A (100)-oriented surface of Rb2CuAuCl2Br4 (I4/mmm, No. 139) (t_film = 7.4 Å) was studied in HISS, where its ionization potential equals 7.02 eV.

Within r²SCAN+D3(BJ)-ATM, a (010)-oriented surface of cesium rubidium indium oxide (CsRbIn2O2) (Cm, No. 8) (t_film = 7.1 Å) (remark: doubtful: the cells may differ in a second way, such as a distortion that only some of them made, so their differences needn't come from the stated change) is found to have an ionization potential of 3.42 eV.

A (10-10)-oriented surface of K2MnGeF6 (R-3, No. 148) (t_film = 3.5 Å) was studied in DFT-PBEsol, where its ionization potential equals 4.46 eV.

Within r²SCAN+D3(BJ)-ATM, a (11-20)-oriented surface of rubidium lithium palladium fluoride (RbLiPdF6) (P312, No. 149) (t_film = 10.5 Å) is found to have an ionization potential of 7.61 eV.

Within HISS, a (010)-oriented surface of Cu2HgGeS3Se (Cm, No. 8) (t_film = 11.7 Å) is found to have an ionization potential of 6.65 eV.

The (110) surface of KBaHgSb (F-43m) (14.4 Å film) was studied in DFT-r2SCAN, where its ionization potential equals 3.09 eV.

A (11-20)-oriented surface of aluminum bismuth sulfide (AlBiS2) (R-3m, No. 166) (t_film = 10.5 Å) was studied in mBEEF, where its ionization potential equals 5.18 eV.

Within DFT-r2SCAN, a (010)-oriented surface of Ba2HgAsSb (P21/m, No. 11) (t_film = 9.4 Å) is found to have an ionization potential of 3.91 eV.

A (010)-oriented surface of sodium aluminum selenide (NaAlSe2) (C2/c, No. 15) (t_film = 13.2 Å) was studied in PBEsol+D3(BJ), where its ionization potential equals 5.93 eV.

Within DFT-HSE06, a (100)-oriented surface of cesium palladium telluride (Cs2PdTe2) (Immm, No. 71) (t_film = 4.1 Å) is found to have an ionization potential of 3.89 eV.

A (100)-oriented surface of potassium cerium selenide (KCeSe4) (P4/nbm, No. 125) (t_film = 6.3 Å) was studied in EV93, where its ionization potential equals 3.75 eV.

Within HLE16, a (10-10) film of Li3YAs2 (about 11 Å thick (on the ordered crystal's own axes)) is found to have an ionization potential of 4.43 eV.